Simulation summary

single oxygen vacancy flanked by 2 N that substitute for 2 O, near the interface of amorphous HfO2 on amorphous In2O3, 2.0 Å into the amorphous HfO2 from interface 1 | HISS (remark: one site in one model; shallow levels aren't counted; the defect moves or rebonds away from this site; a nearby site is lower; a lower state of another sort isn't counted; includes a wider rearrangement of the stack; a more oxidized form may be more stable) | q(EF = E_VBM), a-In2O3: 6 e